Sc4TiN5 (I4/m), double counting: following, bands: r2scan, kelvin: 600, wavelength: 5000 by r²SCAN+DMFT at 600 K with no U on the anions → energy gap of the paramagnetic phase in the DMFT optical-response calculation 0.0 eV, reflectivity at 5000 nm (DMFT) 94 %, α(5000 nm) from DMFT 40.7 per μm, DMFT optical spectral weight below 0.5 eV relative to band theory 102 %, flat-surface solar absorptivity calculated by DMFT 60.3 %, T_vis of a 10 nm metal film from DMFT 74 %